First-principles data

rev-vdW-DF2 predicts that a 4-layer WS2 slab in the AbA CaC AcA CaC stacking configuration (anion positions in capital letters, lowest atomic plane first) (remark: not checked against measurements) has an interlayer gap d between layers 1 and 2 from the bottom, measured between facing atomic planes of 3.052 Å, an interlayer gap d between layers 2 and 3 from the bottom, measured between facing atomic planes of 3.055 Å and an interlayer gap d between layers 3 and 4 from the bottom, measured between facing atomic planes of 3.056 Å.